process NH<sub>3</sub> + SiH(SiH<sub>3</sub>)<sub>3</sub> → Si(NH<sub>2</sub>)(SiH<sub>3</sub>)<sub>3</sub> + H<sub>2</sub> in the aqueous phase, pure water as a continuum only, non-dissociated solutes at 1 mol/L by DLPNO-CCSD(T)/CBS//B3LYP-D4 plus ωB97M-V/SMD solvation (remark: checked against only a few measurements) -> free-energy change ΔG from reactants to products at 25 °C 2.4 kJ mol⁻¹
MgO, niobium on the magnesium site (Nb<sub>Mg</sub>), ground-state configuration in each charge state by r²SCAN (remark: not checked against measurements) -> isotropic elastic dipole in charge state +3 with the Fermi level at the VBM (positive for lattice expansion) 12.8 eV
aqueous conversion of [Mn(H3SiO4)(H2O)5]⁺ (octahedral, sextet, ligand bound by 1 O, protonated at O ×3) to [Mn(H3SiO4)(H2O)6]⁺ (pentagonal bipyramidal, sextet, ligand bound by 1 O, protonated at O ×3), balanced by liquid water; ligand, in any protonation state: silicate by ωB97M-V/SMD//B3LYP-D4 with no outer waters (remark: not checked against measurements) -> change in standard Gibbs free energy at 25 °C 25.3 kJ mol⁻¹
amorphous In-Ga-Zn oxide (In:Ga:Zn = 3:1:2), In atom (bonded to 6 O at 2.09 to 2.63 Å), defect-free, quenched sample 4 by r2SCAN with semicore states (remark: such values missed their lab check, which had only other elements; a learned potential made the glass) -> ¹¹⁵In C_Q 313 MHz
ion-pair process e⁻ + FeI<sub>2</sub>(CO)<sub>3</sub> → [FeI<sub>2</sub>(CO)<sub>2</sub>]⁻ + [CO]⁺ + e⁻ (gas phase) by B2GP-PLYP-D3(BJ)//ωB97X-D3(BJ) (remark: not checked against measurements; a ground state's spin is unsure; spin-contaminated) -> thermochemical threshold at 0 K 11.63 eV
hydroxylated m-ZrO<sub>2</sub>(-111) surface (4.5 bridging OH/nm²), reaction Zr(NMe2)4 → Zr(NMe2)3* + NMe2* (with further changes of bonds; Zr(NMe2)4 = tetrakis(dimethylamido)zirconium), lateral cell area: 1.33 nm² by rev-vdW-DF2//r2SCAN+rVV10 (remark: not checked against measurements; other bonds change too) -> adsorbed-product state energy with respect to the isolated reactants -3.57 eV
gaseous Mo(iPrCp)H⁺, quartet, cation of: hydrido(isopropylcyclopentadienyl)molybdenum by r2SCAN-D4//ωB97X-D3(BJ) (remark: a ground state's spin is unsure) -> electronic energy of the S = 1/2 state relative to the S = 3/2 state 0.21 eV
bare NiAl (110) substrate, Cl atom (bonded to Ni and 2 Al of the surface) of reacted SiH3Cl (split into SiH3 (on Ni) and Cl (on Al and Ni)), 1.08 nm⁻² coverage by r2SCAN+rVV10 (remark: other products may be lower) -> interatomic distance of the Cl-Ni bond (adsorbate to substrate) 2.39 Å, shortest Cl(adsorbate)–Al(surface) bond length 2.46 Å, maximum Cl–Al bond distance to the substrate 2.50 Å, z coordinate relative to the highest non-hydrogen atom of the slab without adsorbate 1.9 Å
elementary step MoO* → Mo* + O* over the silicon-terminated (10-11) facet of hexagonal MoSi<sub>2</sub> by harmonic transition-state theory on rev-vdW-DF2 (remark: this method missed its lab check on barriers; the saddle has no imaginary mode on a rigid slab; the barrier may be far too high, as the path may not begin at the reactant's lowest pose) -> lg(k<sub>fwd</sub>/s⁻¹) at 200 °C 2.9, lg(k<sub>fwd</sub>/s⁻¹) at 300 °C 4.6, lg(k<sub>fwd</sub>/s⁻¹) at 400 °C 5.8, log10 of the backward rate constant in site⁻¹ s⁻¹ at 300 °C and unit coverages 8.3
gas-phase reaction cyclo[C(CH2CH3)CH2CH2CH2CH2CH] → cyclo[C(CH2)CH2CH2CH2CH2CH] + CH3 by a collision-limit estimate on CCSD(T)//PBE0-D3(BJ) with Lindemann falloff (remark: not checked against measurements) -> log10 of the upper limit to the rate constant in s⁻¹ at 300 °C in 100 Pa of N<sub>2</sub> -9.6
splitting of a free CrOCl<sub>2</sub> molecule into neutral CrCl<sub>2</sub> and O fragments by PBE0-D3(BJ)//ωB97X-D3(BJ) (remark: not checked against measurements) -> BDE at 0 K 4.45 eV
non-crystalline GeS<sub>2</sub>, reaction Ge-S + HF → Ge-F + H-S of one molecule with one Ge-S bond, a single typical 2.23 Å bond between the attacked Ge (bound to 4 S) and the leaving S (bound to 2 Ge, bond angle 109°) by PBE0-D3(BJ) on r2SCAN+rVV10 geometries (remark: barely checked against measurements; a learned potential made the glass; probably about 0.2 eV too low, to judge by coupled cluster on molecules) -> ΔE‡ (relative to the separated gas molecule and glass) 1.15 eV, reaction barrier measured from the molecule's most stable state beside the bond 1.09 eV